Relaxed structures from a DFT study of an ordered monolayer of the sulfonic acid C10H5F17O3S (R-SO3H → RSO3* + H*, R = 1H,1H,2H,2H-perfluorodecyl, H* on a surface anion) on bare GaN(10-10)

They can include metastable forms, forms that only their symmetry keeps from distorting, and reference structures, such as a clean host or a free molecule. Many lattices were held, and may come from another functional. Learned potentials proposed many of the starting structures, and made any amorphous part.

A slab (10 C, 17 F, 16 Ga, 5 H, 16 N, 3 O and 1 S atoms), relaxed in rev-vdW-DF2 with the first 16 atoms held:
68
Lattice="0.3234 6.0632 0 -5.2608 3.0316 0 0 0 42" pbc="T T F"
N -4.797 5.507 1
N -2.005 7.022 1
Ga -3.942 3.932 1.248
Ga -1.15 5.448 1.248
Ga -1.228 2.262 1.797
Ga -3.697 6.809 1.797
N -2.155 3.97 1.881
N -4.624 8.518 1.881
N -0.935 1.723 3.729
N -3.404 6.27 3.729
Ga -0.011 0.02 3.779
Ga -2.48 4.567 3.779
N -3.561 3.231 4.649
N -0.769 4.747 4.649
Ga -5.098 6.062 4.622
Ga -2.306 7.578 4.622
Ga -3.865 3.789 6.517
Ga -1.076 5.315 6.513
N -4.793 5.509 6.493
N -2.015 7.028 6.498
Ga -1.239 2.287 7.398
N -2.165 4.007 7.438
Ga -3.71 6.822 7.429
N -4.642 8.533 7.434
N -0.933 1.708 9.242
Ga -5.21 3.057 9.308
Ga -2.516 4.519 9.324
N -3.408 6.254 9.338
Ga -2.671 1.617 10.101
Ga 0.122 3.023 10.141
N -3.568 3.242 10.227
N -0.757 4.735 10.155
H -0.906 5.042 11.126
O -1.636 7.039 11.882
O -0.063 2.58 12.07
S -1.041 1.712 12.825
H -2.601 3.462 12.889
O -0.393 0.823 13.747
C -2.138 2.839 13.675
H -2.917 2.185 14.098
H -0.651 4.306 14.349
F -2.928 5.5 14.576
C -1.436 3.653 14.764
H -0.98 2.983 15.511
C -2.465 4.536 15.457
F -3.555 3.789 15.844
F -0.834 6.001 16.376
F -3.328 7.167 16.61
C -1.919 5.251 16.735
C -2.947 6.178 17.478
F -1.502 4.273 17.601
F -4.048 5.443 17.81
F -1.642 1.565 18.442
F -4.182 2.681 18.679
C -2.393 6.86 18.785
C -3.444 7.763 19.534
F -1.98 5.883 19.644
F -4.516 6.992 19.877
F -2.137 3.147 20.515
F -4.636 4.311 20.738
C -3.219 2.383 20.84
C -4.263 3.297 21.572
F -2.504 7.475 21.717
F 0.218 5.593 21.896
F -2.626 4.678 22.681
C -3.747 3.956 22.896
F -4.713 4.784 23.357
F -3.493 3.021 23.836

A slab (10 C, 17 F, 16 Ga, 5 H, 16 N, 3 O and 1 S atoms), relaxed in rev-vdW-DF2 with the first 16 atoms held:
68
Lattice="5.5842 3.0316 0 -2.4687 4.5474 0 0 0 42" pbc="T T F"
N 0.464 2.475 1
N 3.256 3.991 1
Ga 1.319 0.9 1.248
Ga 4.111 2.416 1.248
Ga -1.228 2.262 1.797
Ga 1.564 3.777 1.797
N -2.155 3.97 1.881
N 0.637 5.486 1.881
N -0.935 1.723 3.729
N 1.857 3.239 3.729
Ga -0.011 0.02 3.779
Ga 2.781 1.536 3.779
Ga 0.163 3.03 4.622
Ga 2.955 4.546 4.622
N -0.769 4.747 4.649
N 2.023 6.263 4.649
Ga 4.188 2.283 6.513
N 0.456 2.471 6.496
N 3.262 4.002 6.498
Ga -1.077 5.302 6.518
Ga -1.236 2.285 7.434
Ga 1.552 3.795 7.394
N 0.632 5.513 7.421
N 3.404 7.025 7.448
N 1.861 3.219 9.246
N -0.921 1.716 9.341
Ga -2.41 4.577 9.338
Ga 0.268 6.028 9.296
Ga 0.14 3.134 10.139
Ga 2.918 4.563 10.086
N -0.761 4.749 10.204
N 2.02 6.259 10.156
H 1.855 6.471 11.151
O 0.792 2.697 12.039
O 2.859 4.083 11.995
S 2.071 3.021 12.732
O 2.907 1.88 13.032
H 0.675 4.399 14.019
H 2.856 5.563 14.082
C 1.579 3.822 14.255
C 2.696 4.725 14.776
H 1.343 3 14.949
H 3.642 4.171 14.885
F -2.219 4.352 15.813
C 2.323 5.279 16.137
F 1.099 5.924 16.089
F -0.974 2.684 16.588
C 3.376 6.307 16.67
F 2.199 4.25 17.042
F 1.16 1.333 17.838
C 3.152 6.82 18.134
F 4.401 2.888 18.176
F -0.133 4.163 18.618
C -1.342 4.792 18.663
F 3.137 5.738 18.963
F 1.978 2.852 19.897
C 0.881 0.741 20.136
F -0.329 1.372 20.18
F 0.726 5.68 20.603
C 1.971 1.735 20.681
F -1.623 4.2 20.957
F 2.861 4.32 21.988
C 1.752 2.184 22.168
F 0.534 2.79 22.279
F 4.051 2.626 22.728
C 2.822 3.187 22.72
F 1.779 1.088 22.981
F 2.484 3.505 23.99

A slab (10 C, 17 F, 16 Ga, 5 H, 16 N, 3 O and 1 S atoms), relaxed in rev-vdW-DF2 with the first 16 atoms held:
68
Lattice="0.3234 6.0632 0 -5.2608 3.0316 0 0 0 42" pbc="T T F"
N -4.797 5.507 1
N -2.005 7.022 1
Ga -3.942 3.932 1.248
Ga -1.15 5.448 1.248
Ga -1.228 2.262 1.797
Ga -3.697 6.809 1.797
N -2.155 3.97 1.881
N -4.624 8.518 1.881
N -0.935 1.723 3.729
N -3.404 6.27 3.729
Ga -0.011 0.02 3.779
Ga -2.48 4.567 3.779
N -3.561 3.231 4.649
N -0.769 4.747 4.649
Ga -5.098 6.062 4.622
Ga -2.306 7.578 4.622
Ga -3.864 3.79 6.518
Ga -1.076 5.314 6.512
N -4.794 5.509 6.497
N -2.014 7.027 6.497
Ga -1.241 2.286 7.4
N -2.164 4.008 7.438
Ga -3.708 6.823 7.429
N -4.642 8.533 7.432
N -0.937 1.705 9.247
Ga -5.212 3.054 9.305
Ga -2.513 4.522 9.325
N -3.399 6.26 9.339
Ga -2.673 1.629 10.112
Ga 0.13 3.019 10.13
N -3.572 3.248 10.217
N -0.754 4.73 10.158
H -0.9 5.025 11.134
O -1.671 7.078 11.933
O -0.027 2.544 12.047
S -0.9 1.572 12.802
H -2.393 3.28 13.433
O -0.152 0.538 13.466
C -1.74 2.6 14.004
H -0.141 4.056 14.28
H -2.365 1.905 14.587
C -0.715 3.329 14.875
H -0.012 2.606 15.322
F -2.243 5.053 15.499
C -1.396 4.08 16.005
F -4.939 8.725 16.201
F -2.175 3.223 16.752
C -0.361 4.773 16.951
F -4.734 6.844 17.363
F -1.87 6.398 17.841
C -0.939 5.472 18.228
F -4.828 4.115 18.346
F -1.549 4.518 18.984
C -0.192 0.144 19.114
F -4.206 8.326 19.541
F -1.483 1.968 19.949
C -0.789 0.872 20.375
F -3.893 4.895 20.722
F -1.324 6.105 21.029
C -4.953 4.367 21.401
F -0.279 3.615 21.767
F -4.521 3.279 22.106
C -0.21 2.417 22.411
F -1.459 2.078 22.849
F -3.271 5.803 23.306
C -4.563 5.641 23.67
F -4.971 6.748 24.332
F -4.657 4.584 24.502

A slab (20 C, 34 F, 40 Ga, 10 H, 40 N, 6 O and 2 S atoms), relaxed in rev-vdW-DF2 with the first 40 atoms held:
152
Lattice="-13.6372 -1.5158 0 -0.3234 -6.0632 0 0 0 42" pbc="T T F"
N -5.444 -6.62 1
N -13.497 -5.104 1
N -2.652 -5.104 1
N -10.705 -3.588 1
N -7.912 -2.072 1
Ga -12.642 -6.679 1.248
Ga -9.85 -5.163 1.248
Ga -7.057 -3.647 1.248
Ga -4.265 -2.131 1.248
Ga -1.473 -0.616 1.248
Ga -4.343 -5.317 1.797
Ga -12.396 -3.802 1.797
Ga -1.551 -3.802 1.797
Ga -9.604 -2.286 1.797
Ga -6.812 -0.77 1.797
N -10.855 -6.64 1.881
N -8.063 -5.125 1.881
N -5.271 -3.609 1.881
N -13.324 -2.093 1.881
N -2.479 -2.093 1.881
N -4.051 -5.856 3.729
N -12.104 -4.341 3.729
N -1.259 -4.341 3.729
N -9.312 -2.825 3.729
N -6.519 -1.309 3.729
Ga -11.179 -6.043 3.779
Ga -0.334 -6.043 3.779
Ga -8.387 -4.527 3.779
Ga -5.595 -3.012 3.779
Ga -2.803 -1.496 3.779
N -12.261 -7.38 4.649
Ga -5.745 -6.065 4.622
N -9.469 -5.864 4.649
Ga -2.953 -4.549 4.622
N -6.677 -4.348 4.649
Ga -11.006 -3.033 4.622
Ga -0.161 -3.033 4.622
N -3.885 -2.832 4.649
Ga -8.214 -1.517 4.622
N -1.093 -1.316 4.649
Ga -12.569 -6.813 6.51
N -5.447 -6.612 6.506
Ga -9.776 -5.302 6.518
N -13.496 -5.092 6.5
N -2.647 -5.107 6.494
Ga -6.98 -3.789 6.519
N -10.716 -3.589 6.497
Ga -4.191 -2.264 6.513
N -7.913 -2.073 6.491
Ga -1.389 -0.763 6.522
Ga -7.165 -6.81 7.403
N -10.886 -6.614 7.43
Ga -4.344 -5.291 7.401
N -8.076 -5.098 7.416
Ga -12.404 -3.785 7.44
Ga -1.558 -3.781 7.408
N -5.27 -3.576 7.444
Ga -9.622 -2.265 7.403
N -13.324 -2.065 7.439
N -2.504 -2.071 7.44
N -9.307 -2.826 9.244
Ga -11.115 -6.043 9.318
N -4.036 -5.881 9.316
Ga -8.392 -4.552 9.333
N -1.247 -4.351 9.261
Ga -5.626 -3.046 9.325
Ga -2.733 -1.51 9.327
N -6.522 -1.335 9.312
Ga -0.033 -0.026 9.317
N -12.102 -4.357 9.356
Ga -5.836 -5.924 9.944
Ga -2.936 -4.549 10.137
Ga -0.233 -2.94 10.132
Ga -8.296 -1.417 10.103
N -9.473 -5.839 10.18
N -6.691 -4.335 10.178
Ga -10.971 -3.027 10.156
N -3.875 -2.856 10.186
N -11.923 -1.34 10.183
N -1.09 -1.3 10.204
H -12.405 -7.095 11.153
H -3.994 -2.59 11.176
O -2.489 -4.891 12.029
O -0.267 -3.808 12.036
O -10.422 -3.319 12.041
O -8.243 -2.128 11.977
H -7.761 -4.564 12.065
F -6.168 -6.357 12.682
S -1.579 -3.933 12.768
S -9.39 -2.559 12.845
H -8.69 -5.762 13.006
C -8 -4.912 13.088
O -2.211 -2.673 13.078
H -12.949 -1.492 13.525
C -6.655 -5.389 13.579
F -5.742 -4.36 13.58
O -9.968 -1.497 13.631
C -8.621 -3.779 13.911
H -0.804 -0.845 14.004
C -0.458 -6.069 14.257
C -1.215 -4.738 14.31
H -7.88 -3.187 14.47
H -9.4 -4.123 14.602
F -5.036 -1.992 14.643
H -2.195 -4.834 14.801
H -0.638 -3.972 14.847
F -11.876 -3.541 14.752
F -4.232 -6.15 14.869
C -6.619 -6.059 14.986
F -7.361 -0.852 15.081
C -4.99 -0.802 15.309
C -13.149 -1.711 15.633
F -12.534 -6.78 15.836
F -6.782 -5.074 15.928
C -12.452 -3.086 15.907
F -2.674 -2.048 16.248
F -13.421 -3.987 16.268
F -10.429 -5.134 16.466
F -0.795 -6.105 16.615
F -10.288 -2.335 16.574
C -4.795 -1.103 16.831
F -4.274 -3.429 16.917
C -11.368 -3.026 17.045
C -3.713 -2.202 17.121
F -5.987 -1.526 17.347
F -4.742 -6.015 17.457
C -10.847 -4.416 17.555
F -8.551 -3.834 17.895
F -1.703 -3.949 18.004
F -11.915 -2.352 18.1
F -9.043 -6.595 18.237
F -11.868 -5.081 18.163
C -9.642 -4.311 18.565
C -3.148 -2.133 18.584
F -2.253 -1.106 18.654
C -2.441 -3.452 19.041
C -9.249 -5.679 19.23
F -6.88 -5.327 19.343
F -3.393 -4.363 19.388
F -4.179 -1.88 19.445
F -9.976 -3.429 19.553
F -0.381 -2.575 19.921
F -10.282 -6.103 20.016
F -7.191 -1.927 20.005
C -7.96 -5.626 20.121
C -1.478 -3.283 20.26
F -1.089 -4.509 20.677
C -7.308 -0.898 20.874
F -8.108 -4.654 21.068
F -2.114 -2.656 21.276
F -6.13 -0.74 21.519
F -8.26 -1.196 21.782

A slab (20 C, 34 F, 40 Ga, 10 H, 40 N, 6 O and 2 S atoms), relaxed in rev-vdW-DF2 with the first 40 atoms held:
152
Lattice="-2.1454 10.6106 0 -8.053 1.5158 0 0 0 42" pbc="T T F"
N -2.328 0.959 1
N -7.589 3.991 1
N -4.797 5.507 1
N -2.005 7.022 1
N -7.266 10.054 1
Ga -6.734 2.416 1.248
Ga -3.942 3.932 1.248
Ga -1.15 5.448 1.248
Ga -6.411 8.479 1.248
Ga -3.619 9.995 1.248
Ga -1.228 2.262 1.797
Ga -6.489 5.293 1.797
Ga -3.697 6.809 1.797
Ga -8.957 9.841 1.797
Ga -6.165 11.357 1.797
N -4.948 2.455 1.881
N -2.155 3.97 1.881
N -7.416 7.002 1.881
N -4.624 8.518 1.881
N -9.885 11.549 1.881
N -0.935 1.723 3.729
N -6.196 4.754 3.729
N -3.404 6.27 3.729
N -8.665 9.302 3.729
N -5.873 10.818 3.729
Ga -0.011 0.02 3.779
Ga -5.272 3.052 3.779
Ga -2.48 4.567 3.779
Ga -7.74 7.599 3.779
Ga -4.948 9.115 3.779
Ga -2.63 1.514 4.622
N -6.354 1.715 4.649
N -3.561 3.231 4.649
Ga -7.89 4.546 4.622
Ga -5.098 6.062 4.622
N -8.822 6.263 4.649
Ga -2.306 7.578 4.622
N -6.03 7.778 4.649
N -3.238 9.294 4.649
Ga -7.567 10.609 4.622
N -2.333 0.966 6.491
Ga -6.648 2.282 6.522
Ga -3.872 3.79 6.524
N -7.58 4 6.497
N -4.812 5.506 6.503
Ga -9.121 6.823 6.516
N -2.006 7.021 6.487
Ga -6.334 8.331 6.52
Ga -3.551 9.86 6.509
N -7.265 10.055 6.503
Ga -4.034 0.789 7.405
Ga -1.234 2.291 7.391
N -2.16 4.004 7.428
Ga -3.713 6.825 7.396
N -4.633 8.547 7.435
Ga -8.975 9.853 7.392
N -9.904 11.563 7.419
N -4.968 2.496 7.46
Ga -6.496 5.298 7.46
N -7.432 7.018 7.456
N -0.924 1.713 9.232
N -3.407 6.256 9.243
Ga -8.012 1.549 9.28
Ga -2.529 4.516 9.304
Ga -7.661 7.592 9.339
Ga -4.996 9.062 9.315
N -8.662 9.272 9.302
N -5.861 10.796 9.293
Ga -5.234 3.035 9.433
N -6.2 4.748 9.389
Ga -7.643 10.748 9.962
Ga -2.666 1.606 10.075
Ga -2.341 7.59 10.087
N -3.228 9.285 10.128
N -6.374 1.718 10.207
N -3.535 3.231 10.227
Ga -7.944 4.535 10.17
Ga -5.123 6.167 10.153
N -8.824 6.26 10.177
N -6.03 7.799 10.259
H -3.353 9.611 11.095
H -8.988 6.536 11.156
O -2.028 0.869 11.827
O -4.379 5.755 11.983
O -2.27 7.066 11.981
O -8.25 4.052 12.086
H -4.45 8.605 12.738
S -1.155 1.624 12.812
H -2.762 3.312 12.835
S -3.386 6.483 12.831
H -6.349 7.29 13.297
C -4.274 7.868 13.536
C -2.292 2.723 13.642
O -0.517 0.724 13.726
H -3.847 1.201 13.781
O -2.857 5.68 13.893
F -5.079 3.471 14.007
C -5.596 7.334 14.101
H -1.687 3.384 14.28
H -3.605 8.295 14.299
C -3.328 1.92 14.435
H -5.477 6.318 14.508
F -8.417 8.476 14.748
F -6.095 9.54 14.863
C -4.384 2.843 15.02
F -6.189 1.288 15.178
C -6.111 8.204 15.226
H -2.848 1.363 15.252
F -7.745 6.486 15.454
C -7.584 7.837 15.624
F -3.795 3.825 15.792
C -5.413 2.116 15.943
F -6.784 4.079 15.967
F -5.291 8.091 16.328
F -0.502 0.736 16.488
F -2.15 7.499 16.715
F -4.706 1.351 16.832
C -6.333 3.075 16.776
F -1.867 5.303 16.932
C -7.989 8.195 17.091
F -7.614 9.484 17.327
C -7.58 2.386 17.435
C -1.469 6.523 17.389
F -5.583 3.623 17.778
F -7.307 7.368 17.938
F -9.372 11.758 17.883
F -2.393 2.054 18.08
F -8.099 4.534 18.372
F -4.028 5.811 18.417
C -8.168 3.199 18.648
F -3.966 10.608 18.699
F -3.79 7.986 18.792
C -1.618 1.326 18.939
C -1.836 6.622 18.914
C -3.381 6.744 19.176
F -9.266 9.231 19.445
F -1.376 5.502 19.544
F -7.415 2.938 19.755
F -4.223 2.629 19.989
F -6.302 11.047 20.117
F -6.111 6.081 20.209
C -2.081 1.615 20.403
C -3.633 1.585 20.604
C -3.798 6.537 20.671
F -1.633 2.849 20.779
F -5.598 8.142 20.786
F -3.571 5.242 21.029
C -5.302 6.839 20.982
F -1.541 0.673 21.229
F -3.04 7.357 21.458
F -3.9 1.659 21.928
F -5.536 6.535 22.279

A slab (20 C, 34 F, 40 Ga, 10 H, 40 N, 6 O and 2 S atoms), relaxed in rev-vdW-DF2 with the first 40 atoms held:
152
Lattice="-13.6372 -1.5158 0 -0.3234 -6.0632 0 0 0 42" pbc="T T F"
N -5.444 -6.62 1
N -13.497 -5.104 1
N -2.652 -5.104 1
N -10.705 -3.588 1
N -7.912 -2.072 1
Ga -12.642 -6.679 1.248
Ga -9.85 -5.163 1.248
Ga -7.057 -3.647 1.248
Ga -4.265 -2.131 1.248
Ga -1.473 -0.616 1.248
Ga -4.343 -5.317 1.797
Ga -12.396 -3.802 1.797
Ga -1.551 -3.802 1.797
Ga -9.604 -2.286 1.797
Ga -6.812 -0.77 1.797
N -10.855 -6.64 1.881
N -8.063 -5.125 1.881
N -5.271 -3.609 1.881
N -13.324 -2.093 1.881
N -2.479 -2.093 1.881
N -4.051 -5.856 3.729
N -12.104 -4.341 3.729
N -1.259 -4.341 3.729
N -9.312 -2.825 3.729
N -6.519 -1.309 3.729
Ga -11.179 -6.043 3.779
Ga -0.334 -6.043 3.779
Ga -8.387 -4.527 3.779
Ga -5.595 -3.012 3.779
Ga -2.803 -1.496 3.779
N -12.261 -7.38 4.649
Ga -5.745 -6.065 4.622
N -9.469 -5.864 4.649
Ga -2.953 -4.549 4.622
N -6.677 -4.348 4.649
Ga -11.006 -3.033 4.622
Ga -0.161 -3.033 4.622
N -3.885 -2.832 4.649
Ga -8.214 -1.517 4.622
N -1.093 -1.316 4.649
Ga -12.574 -6.814 6.511
N -5.446 -6.612 6.489
Ga -9.768 -5.31 6.524
N -13.509 -5.1 6.501
N -2.643 -5.102 6.495
Ga -6.982 -3.785 6.519
N -10.711 -3.596 6.493
Ga -4.189 -2.263 6.508
N -7.918 -2.066 6.507
Ga -1.393 -0.76 6.52
Ga -7.146 -6.792 7.403
N -10.879 -6.633 7.429
Ga -4.35 -5.29 7.394
N -8.078 -5.086 7.44
Ga -12.414 -3.78 7.408
Ga -1.564 -3.789 7.438
N -5.273 -3.571 7.427
Ga -9.625 -2.284 7.409
N -13.332 -2.056 7.447
N -2.497 -2.079 7.431
N -4.051 -5.87 9.238
Ga -11.136 -6.054 9.299
N -12.111 -4.368 9.258
Ga -5.63 -3.053 9.3
N -9.321 -2.852 9.324
Ga -2.746 -1.491 9.301
N -6.502 -1.319 9.3
Ga -0.047 -0.025 9.338
Ga -8.346 -4.551 9.388
N -1.259 -4.352 9.354
Ga -8.287 -1.383 9.97
Ga -5.794 -5.95 10.079
Ga -11.036 -3.06 10.147
Ga -0.21 -2.915 10.125
N -9.477 -5.856 10.172
Ga -2.989 -4.569 10.156
N -6.668 -4.317 10.218
N -3.872 -2.847 10.164
N -11.923 -1.348 10.178
N -1.112 -1.3 10.213
H -4.021 -2.51 11.126
H -12.359 -7.122 11.16
O -5.233 -6.504 11.923
O -3.126 -5.197 12.042
O -13.245 -4.899 11.998
O -11.125 -3.602 12.054
H -5.58 -3.789 12.182
S -11.937 -4.691 12.715
S -4.339 -5.668 12.81
O -11.232 -5.927 12.941
C -5.208 -4.145 13.16
F -7.331 -2.257 13.374
H -0.106 -1.047 13.377
H -4.433 -3.472 13.564
H -7.198 -4.878 13.673
O -4.012 -6.374 14.012
C -6.371 -4.31 14.133
H -12.354 -1.835 14.242
C -12.38 -4.02 14.299
C -13.084 -2.659 14.257
C -6.881 -2.925 14.501
F -1.708 -5.148 14.709
H -13.028 -4.801 14.726
H -11.447 -3.994 14.878
F -9.184 -3.354 14.899
F -5.861 -2.163 15.036
H -6.053 -4.826 15.051
F -8.619 -6.628 15.328
F -1.382 -1.947 15.326
C -8.04 -2.938 15.54
C -0.329 -1.072 15.494
C -1.209 -5.717 15.842
F -10.986 -7.185 16.098
F -13.779 -6.46 16.241
F -3.507 -3.834 16.184
C -8.322 -1.572 16.252
F -7.728 -3.85 16.508
F -13.264 -3.019 16.607
F -2.948 -0.514 16.747
C -2.262 -5.703 17.013
C -9.71 -1.519 16.998
F -7.327 -1.358 17.16
C -2.931 -4.32 17.325
F -10.034 -2.764 17.45
F -1.969 -3.448 17.741
F -11.92 -5.202 17.83
F -5.169 -4.978 17.844
F -9.343 -5.476 17.879
F -4.745 -2.181 18.01
F -1.596 -6.12 18.133
C -10.035 -6.6 18.221
C -4.063 -4.421 18.424
F -12.298 -7.245 18.626
C -11.467 -6.166 18.686
C -4.476 -3.038 19.038
F -6.835 -3.401 19.242
F -9.08 -1.156 19.261
F -3.645 -5.232 19.438
F -3.428 -2.549 19.765
F -12.84 -3.621 19.857
F -6.166 -0.727 19.855
C -5.73 -3.09 19.977
C -11.506 -5.599 20.143
F -0.269 -4.008 20.146
F -10.447 -4.753 20.326
C -12.81 -4.81 20.492
C -6.034 -1.75 20.73
F -5.545 -4.053 20.927
F -11.402 -6.637 21.02
F -7.194 -1.895 21.408
F -5.057 -1.449 21.611
F -12.838 -4.588 21.825

A slab (10 C, 17 F, 24 Ga, 5 H, 24 N, 3 O and 1 S atoms), relaxed in rev-vdW-DF2 with the first 24 atoms held:
84
Lattice="-8.053 1.5158 0 -0.3234 -6.0632 0 0 0 42" pbc="T T F"
N -2.652 -5.104 1
N -7.912 -2.072 1
N -5.12 -0.557 1
Ga -7.057 -3.647 1.248
Ga -4.265 -2.131 1.248
Ga -1.473 -0.616 1.248
Ga -1.551 -3.802 1.797
Ga -6.812 -0.77 1.797
Ga -4.02 0.746 1.797
N -5.271 -3.609 1.881
N -2.479 -2.093 1.881
N -7.74 0.939 1.881
N -1.259 -4.341 3.729
N -6.519 -1.309 3.729
N -3.727 0.207 3.729
Ga -0.334 -6.043 3.779
Ga -5.595 -3.012 3.779
Ga -2.803 -1.496 3.779
Ga -2.953 -4.549 4.622
N -6.677 -4.348 4.649
N -3.885 -2.832 4.649
Ga -8.214 -1.517 4.622
N -1.093 -1.316 4.649
Ga -5.422 -0.001 4.622
N -2.654 -5.104 6.491
Ga -6.977 -3.791 6.521
Ga -4.193 -2.264 6.514
N -7.91 -2.073 6.492
Ga -1.395 -0.759 6.519
N -5.125 -0.548 6.511
Ga -4.344 -5.289 7.411
Ga -1.561 -3.783 7.406
N -5.272 -3.574 7.449
N -2.505 -2.071 7.433
Ga -6.839 -0.751 7.415
N -7.75 0.963 7.421
N -1.249 -4.35 9.246
Ga -5.625 -3.049 9.334
Ga -2.729 -1.503 9.318
N -6.524 -1.336 9.329
Ga -0.002 -0.012 9.336
N -3.707 0.192 9.328
Ga -5.507 0.14 9.96
Ga -0.243 -2.954 10.138
Ga -2.915 -4.538 10.151
N -6.689 -4.337 10.199
N -3.872 -2.851 10.185
N -1.089 -1.3 10.191
H -3.997 -2.584 11.173
O -2.481 -4.762 12.042
O -0.231 -3.697 11.995
H -0.08 -0.474 12.075
S -1.212 -4.475 12.826
F -5.676 -0.227 12.838
C -0.147 -0.016 13.074
H -6.477 -3.832 13.18
H -0.88 -0.582 13.667
C -7.18 -4.426 13.787
C -6.223 0.276 14.026
O -1.498 -3.857 14.089
F -4.218 -1.814 14.442
F -7.147 -0.648 14.445
F -4.395 -4.973 14.601
H -7.313 -3.925 14.759
C -5.089 0.32 15.096
C -4.501 -1.061 15.549
F -2.145 -0.679 15.558
F -5.609 0.931 16.209
F -5.442 -1.714 16.292
C -3.19 -0.926 16.409
F -3.136 -3.309 16.535
F -0.603 -2.711 16.667
C -2.854 -2.198 17.264
F -3.322 0.129 17.258
C -1.349 -2.261 17.714
F -0.926 -1.003 18.043
F -7.346 -3.061 18.152
F -3.646 -2.183 18.379
F -1.871 -4.316 18.837
C -1.098 -3.196 18.947
F -6.824 -1.092 18.991
C -7.664 -2.148 19.095
F -1.443 -2.529 20.084
F -7.502 -2.716 20.311

A slab (10 C, 17 F, 24 Ga, 5 H, 24 N, 3 O and 1 S atoms), relaxed in rev-vdW-DF2 with the first 24 atoms held:
84
Lattice="-8.053 1.5158 0 -0.3234 -6.0632 0 0 0 42" pbc="T T F"
N -2.652 -5.104 1
N -7.912 -2.072 1
N -5.12 -0.557 1
Ga -7.057 -3.647 1.248
Ga -4.265 -2.131 1.248
Ga -1.473 -0.616 1.248
Ga -1.551 -3.802 1.797
Ga -6.812 -0.77 1.797
Ga -4.02 0.746 1.797
N -5.271 -3.609 1.881
N -2.479 -2.093 1.881
N -7.74 0.939 1.881
N -1.259 -4.341 3.729
N -6.519 -1.309 3.729
N -3.727 0.207 3.729
Ga -0.334 -6.043 3.779
Ga -5.595 -3.012 3.779
Ga -2.803 -1.496 3.779
Ga -2.953 -4.549 4.622
N -6.677 -4.348 4.649
N -3.885 -2.832 4.649
Ga -8.214 -1.517 4.622
N -1.093 -1.316 4.649
Ga -5.422 -0.001 4.622
N -2.655 -5.097 6.492
Ga -6.972 -3.794 6.524
Ga -4.192 -2.272 6.524
N -7.912 -2.078 6.491
Ga -1.405 -0.75 6.508
N -5.116 -0.546 6.511
Ga -4.346 -5.277 7.424
Ga -1.567 -3.774 7.4
N -5.285 -3.574 7.448
N -2.487 -2.055 7.436
Ga -6.825 -0.767 7.407
N -7.761 0.945 7.422
N -1.259 -4.355 9.247
Ga -8.349 -4.526 9.279
Ga -2.848 -1.553 9.324
N -6.514 -1.331 9.316
N -3.693 0.2 9.339
Ga -5.553 -3.042 9.404
Ga -5.488 0.133 9.978
Ga -2.979 -4.433 10.147
Ga -0.181 -3.042 10.121
N -6.701 -4.343 10.182
N -3.879 -2.82 10.239
N -1.082 -1.338 10.154
H -1.255 -1.041 11.125
O -2.18 -4.993 11.994
O -8.183 -2.087 12.004
H -7.625 -4.588 12.131
F -5.534 -0.054 12.668
S -1.273 -4.144 12.844
H -8.112 0.252 13.177
C -7.493 1.16 13.179
O -1.929 -3.116 13.604
C -6.092 0.801 13.635
F -5.627 -4.146 13.693
C -0.441 -5.286 13.956
F -4.437 -1.689 14.367
H -7.78 -3.128 14.494
H -1.215 -5.631 14.658
F -3.599 0.291 14.941
F -6.921 -0.948 15.012
C -5.96 0.031 14.989
C -4.562 -0.641 15.225
F -6.228 0.908 16.009
F -2.014 -1.468 16.089
F -3.302 -3.29 16.172
C -4.31 -1.186 16.677
C -3.028 -2.094 16.763
F -5.396 -1.921 17.063
F -0.55 -3.369 17.218
F -4.164 -0.134 17.533
F -2.053 -4.738 18.098
C -1.434 -3.535 18.248
C -2.519 -2.398 18.212
F -1.975 -1.269 18.751
F -3.578 -2.786 18.981
C -0.599 -3.59 19.569
F -7.931 -3.217 19.581
F -7.802 -1.029 19.649
F -1.418 -3.579 20.646

A slab (10 C, 17 F, 24 Ga, 5 H, 24 N, 3 O and 1 S atoms), relaxed in rev-vdW-DF2 with the first 24 atoms held:
84
Lattice="-8.053 1.5158 0 -0.3234 -6.0632 0 0 0 42" pbc="T T F"
N -2.652 -5.104 1
N -7.912 -2.072 1
N -5.12 -0.557 1
Ga -7.057 -3.647 1.248
Ga -4.265 -2.131 1.248
Ga -1.473 -0.616 1.248
Ga -1.551 -3.802 1.797
Ga -6.812 -0.77 1.797
Ga -4.02 0.746 1.797
N -5.271 -3.609 1.881
N -2.479 -2.093 1.881
N -7.74 0.939 1.881
N -1.259 -4.341 3.729
N -6.519 -1.309 3.729
N -3.727 0.207 3.729
Ga -0.334 -6.043 3.779
Ga -5.595 -3.012 3.779
Ga -2.803 -1.496 3.779
Ga -2.953 -4.549 4.622
N -6.677 -4.348 4.649
N -3.885 -2.832 4.649
Ga -8.214 -1.517 4.622
N -1.093 -1.316 4.649
Ga -5.422 -0.001 4.622
N -2.654 -5.105 6.491
Ga -6.977 -3.792 6.522
Ga -4.193 -2.264 6.513
N -7.911 -2.073 6.493
Ga -1.396 -0.76 6.519
N -5.124 -0.547 6.511
Ga -4.342 -5.289 7.412
Ga -1.562 -3.783 7.407
N -5.27 -3.574 7.448
N -2.508 -2.071 7.434
Ga -6.839 -0.749 7.411
N -7.753 0.963 7.42
N -1.253 -4.346 9.25
Ga -5.622 -3.048 9.333
Ga -2.73 -1.508 9.322
N -6.518 -1.334 9.324
Ga -0.011 -0.009 9.339
N -3.706 0.19 9.334
Ga -5.509 0.145 9.954
Ga -0.237 -2.944 10.123
Ga -2.915 -4.545 10.163
N -6.694 -4.332 10.184
N -3.87 -2.857 10.201
N -1.092 -1.3 10.191
H -4.009 -2.581 11.185
O -2.395 -4.867 12.045
O -0.199 -3.71 11.993
H -7.612 1.354 12.118
F -5.791 -0.151 12.638
S -1.359 -4.116 12.856
H -0.32 -1.331 13.216
C -7.739 1.08 13.18
F -5.849 -4.221 13.616
O -1.924 -3.041 13.63
C -6.328 0.728 13.599
C -0.647 -5.341 13.958
F -4.578 -1.689 14.351
H -7.977 -3.242 14.548
H -1.468 -5.658 14.619
F -3.806 0.313 14.941
F -7.09 -1.025 15.004
C -6.162 -0.017 14.963
C -4.746 -0.643 15.212
F -6.448 0.868 15.972
F -2.192 -1.433 16.094
F -3.455 -3.274 16.159
C -4.495 -1.187 16.666
C -3.2 -2.076 16.758
F -5.57 -1.938 17.048
F -0.757 -3.387 17.196
F -4.367 -0.132 17.523
F -2.25 -4.721 18.145
C -1.619 -3.52 18.25
C -2.698 -2.379 18.21
F -2.152 -1.249 18.745
F -3.76 -2.759 18.978
C -0.754 -3.543 19.553
F -8.11 -3.185 19.593
F -7.934 -0.999 19.569
F -1.547 -3.47 20.647
